According to DFT (r2SCAN), an O atom (bonded to 1 In, 1 Ga and 2 Zn at 1.93 to 2.20 Å) in amorphous InGaZnO4 generated with a cooling rate of 3 K/ps (quenched sample no. 2, free of defects) (remark: such values missed their lab check; a learned potential made the glass) has a quadrupole coupling C_Q of ¹⁷O of 2.04 MHz and a field-gradient asymmetry η of 0.63.